formula  space group  system  method  result
SrMg6Sn2  P4/mmm  neutral Mg vacancy (site 3 of 3), 36-atom cell  r2SCAN  average outward relaxation of the first-neighbor shell around the defect -0.050 angstrom; max. displacement of host atoms 0.180 angstrom
Sr2Rh3Sn  R-3m  Na substituting for Sr, 1 in 8  PBEsol  energy of substitution 1.21 eV
CrNb$_{2}$ZrC$_{4}$  R3m  -  PET-OMat-S (machine-learned potential)  c$_{44}$ 174.9 GPa; polycrystalline Poisson's ratio ν (Hill average) 0.249; polycrystalline longitudinal elastic wave velocity v$_{l}$ 7.970 km/s; v$_{t}$ (polycrystal) 4.609 km/s; Debye temperature from elastic wave velocities 682.5 K
Ta$_{5}$TiC$_{3}$  R3  Zr substituting for Ta (site 2 of 3), site fraction 1/20  PET-OMAD-S (machine-learned potential)  energy of substitution 0.18 eV